Ca1 F2 (space group Fm3̄m), O interstitial (Oᵢ) by DFT (r2SCAN) → nearest-neighbor O-F distance (charge state +1) 1.45 Å, nearest-neighbor O-F distance (charge state 0) 2.35 Å